Calculated properties

When Ba<sub>8</sub>BrP<sub>5</sub> (No. 82) (temperature: 600) is calculated with Boltzmann equation in r2SCAN+rVV10, the direction-averaged lattice contribution to the thermal conductivity at 600 K from Boltzmann transport theory at the r2SCAN level is 0.69 W/m·K, the worst-direction phonon thermal conductivity k<sub>ph</sub> at 600 K (Boltzmann transport, r2SCAN) is 0.69 W/m·K, the max/min LTC anisotropy at 600 K (DFT-r2SCAN + BTE) is 1.03, the mean ratio of phonon line width to phonon frequency at 600 K (DFT-BTE, r2SCAN) is 6.74 % and the off-diagonal share of the lattice thermal conductivity at 600 K from r2SCAN Boltzmann transport is 30.42 %. We ran DFT-r2SCAN on GeTmZn (No. 194) and found that its heat of formation is -0.74 eV/atom.